Calculated properties

cubic C1 Hf3 Si1 [#221] / OFR2 / volume 16.8 Å³ per atom
monoclinic Fe1 Pt2 Zr1 [#12] / HISS (remark: doubtful) / volume 15.9 Å³ per atom
Sc2ZrIn [P4/mmm], +2% biaxial strain in the (001) plane, other dimensions held / GGA-PBEsol / lowest optical phonon at the zone centre (negative if imaginary) 103.0 cm⁻¹
trigonal As1 Sb1 Zn1 [#156] / PET-OMAD-S (machine-learned potential) / shear modulus (Hill average) 27.30 GPa / Young's modulus (Hill average) 71.14 GPa / elastic constant C11 94.64 GPa / elastic constant C12 41.42 GPa / elastic constant C13 45.82 GPa / elastic constant C33 85.84 GPa